Within r²SCAN+rVV10, an isolated slab with 8 metal-atom layers built from bulk ferroelectric Pca21 HfO2 in the (101) orientation (polar axis c, with 3 HF taken up on each face per 36 Å² cell) (remark: not checked against measurements; includes the effect of the field from its faces' net charge; it may have no barrier to the lower form; only metastable) is found to have a slab energy in excess of the bulk crystal and free HF at 0 K, divided by the total area of both surfaces of -0.405 J/m2, an E_form from bulk monoclinic P21/c and free molecular HF at 0 K of -70.2 meV per cation, an adsorption energy per HF relative to the bare film (negative if favorable) of -2.101 eV and a ΔE above the lowest-energy configuration found for the same film of 71 meV per cation.
an isolated slab with 8 metal-atom layers built from bulk ferroelectric Pca21 Hf0.5Zr0.5O2 in the (011) orientation (polar axis c, Hf and Zr in alternate planes, with 1 HF taken up on each face per 37 Å² cell) was studied in r²SCAN on r²SCAN+rVV10 geometries (remark: not checked against measurements; includes the effect of the field from its faces' net charge; it may have no barrier to the lower form; only metastable), where its slab energy in excess of the bulk crystal and free HF at 0 K, divided by the total area of both surfaces equals 0.690 J/m2 and its E_form from bulk monoclinic P21/c and free molecular HF at 0 K equals 256.3 meV per cation.